Computed values

Task: estimate the r²SCAN with spin-orbit coupling result for ordered Mg0.25Hg0.75Se [P-43m].
Answer: valence-band-edge valley splitting calculated with r²SCAN 0.000 meV

Q: What does r²SCAN with spin-orbit coupling give for GaCuTeSe [I2_12_12_1]?
A: The valence-band-edge valley splitting calculated with r²SCAN is 0.000 meV.

Task: estimate the r²SCAN with spin-orbit coupling result for Mg2Sn2Sb3P [C2].
Answer: valence-band-edge valley splitting calculated with r²SCAN 0.000 meV

Q: What does r²SCAN with spin-orbit coupling give for ordered AgInTe1.5S0.5 [C2]?
A: The valence-band-edge valley splitting calculated with r²SCAN is 0.000 meV.